DFT-r2SCAN gives tetragonal AlCu₃Y₂Ge₄ (space group P4̄m2, #115) a colour parameter L* of 78, an a* of 0.00, a CIELAB yellow-blue coordinate b* of 2 and a CIELAB chroma of 2.
DFT-r2SCAN gives cubic SnSc₃N (space group Pm3̄m, #221) a colour parameter L* of 65, an a* of 3, a CIELAB yellow-blue coordinate b* of -1 and a CIELAB chroma of 3.
DFT-r2SCAN gives Ca2Pt3AuGe4 (space group P-4m2) a colour parameter L* of 82, an a* of 0.00, a CIELAB yellow-blue coordinate b* of 11 and a CIELAB chroma of 11.
DFT-r2SCAN predicts that CaPd2Ga (space group P63/mmc) has a colour parameter L* of 76, an a* of 5, a CIELAB yellow-blue coordinate b* of 2 and a CIELAB chroma of 6.
DFT-r2SCAN predicts that rhombohedral Pt₇Sr₃B₂ (space group R3̄m, #166) has a colour parameter L* of 79, an a* of 2, a CIELAB yellow-blue coordinate b* of 7 and a CIELAB chroma of 7.
DFT-r2SCAN gives Fe2CoSn (space group F-43m) a colour parameter L* of 81, an a* of 3, a CIELAB yellow-blue coordinate b* of 8 and a CIELAB chroma of 9.
DFT-r2SCAN gives tetragonal Sn₄GaIn₁₀ (space group I4/m, #87) a colour parameter L* of 85, an a* of 3, a CIELAB yellow-blue coordinate b* of -8 and a CIELAB chroma of 8.
DFT-r2SCAN gives tetragonal GaIn₃Ca₄ (space group P4/mmm, #123) a colour parameter L* of 82, an a* of 9, a CIELAB yellow-blue coordinate b* of 5 and a CIELAB chroma of 10.